Crystal  Space group  System  measured  Method  Remark  Result
NbTi3O8  C222, no. 21  -  -  SevenNet-l3i5 (machine-learned potential)  -  lowest optical phonon frequency at Γ (imaginary shown as negative) 88.60 cm-1
AuNiPdSn  P3m1  -2% biaxial strain in the (11-20) plane  -  GGA-PBEsol  -  cell volume per atom 17.5 A^3/atom
TaNb2Ni3  Pmma  -  -  GGA-PBE  -  heat of formation -0.16 eV/atom
Rb2WF4Cl2  P4/mmm, no. 123  -  -  GGA-PBE  -  cell volume per atom 22.7 A^3/atom
HfZrSnS6  P3m1  +2% biaxial strain in the (0001) plane, other dimensions held  -  PBE+D3(BJ)  -  hole eff. mass (directional harmonic avg.) 0.716 mₑ; ΔE vs. the undeformed cell 8.160 meV atom⁻¹; average in-plane stress (tensile positive) 3.015 GPa
BaPbNb2O6  P4/mmm  -  -  GGA-PBE  -  mean density of states in a window of roughly ±0.2 eV centred on EF 0.297 states/eV per atom; modulus of rigidity (Hill average) 63.24 GPa; VRH Young's modulus 169.1 GPa; C11 255.3 GPa; C12 152.8 GPa; C13 111.2 GPa
rutile-type MgF2  -  uniaxial [110] strain of +0.8%  unstrained MgF2 (P42/mnm): band gap 12.0 eV  GGA-PBE  -  computed minimum direct band gap 6.823 eV
Sn2SiC  R3m, no. 160  at 2 GPa  -  r²SCAN+rVV10  -  cell volume per atom 19.3 A^3/atom
ScYO3  R3c, no. 161  uniaxial [0001] strain of -0.75%  ScYO3 (amorphous): band gap 6.0 eV (film)  GGA-PBEsol  -  computed band gap 4.50 eV
V3Mn2SbAs3  P2/m, no. 10  -  -  GGA-PBE  -  magnetic moment per atom 0.00 Bohr magnetons per atom
cubic Si3N4  -  ε_biax = -2.4% in the (001) plane  -  GGA-PBEsol  -  ΔE vs. the undeformed cell 18.97 meV atom⁻¹; average in-plane stress (tensile positive) -15.69 GPa
alpha-WO3  P4/nmm, no. 129  ε_biax = -2% in the (001) plane  -  GGA-PBE  doubtful  hole eff. mass (directional harmonic avg.) 1.532 mₑ
Cs2SiCl2F4  I4/mmm, no. 139  +1% biaxial strain parallel to (110), zero out-of-plane strain  -  r²SCAN  -  mean nearest-neighbor separation 2.182 Å; shortest Si nearest-neighbour distance 1.684 Å; longest Si–X distance (X = first-shell neighbor) 1.686 Å
1T-SnSe2  P-3m1  at 4 GPa  -  LDA  without LO-TO splitting  ω_max(Γ) 242 cm-1
Ca6N2SbAs  Fm-3m, no. 225  ε_biax = +2.4% in the (110) plane  -  PET-OMat-S (machine-learned potential)  -  ΔE vs. the undeformed cell 10.81 meV atom⁻¹; average in-plane stress (tensile positive) 3.054 GPa
MgLiSn  F-43m, no. 216  -  -  LDA  -  cell volume per atom 21.0 A^3/atom